Calculated properties

At the DD-RSH-CAM level, interstitial Au in MgAl2O4 spinel (Fd-3m) shows a nearest-neighbour Au–O distance, charge state +5 of 1.92 Å, a nearest-neighbour Au–O distance, charge state +4 of 1.95 Å, a nearest-neighbour Au–O distance, charge state +3 of 1.84 Å, a nearest-neighbour Au–O distance, charge state +2 of 1.86 Å, a nearest-neighbour Au–O distance, charge state +1 of 1.88 Å and a nearest-neighbour Au–O distance, charge state -1 of 2.25 Å. According to r²SCAN, interstitial Au in WO3 (P21/c) (remark: this charge state isn't settled) has a nearest-neighbour Au–O distance, charge state +4 of 2.02 Å, a nearest-neighbour Au–O distance, charge state +3 of 1.95 Å and a nearest-neighbour Au–O distance, charge state +1 of 2.26 Å.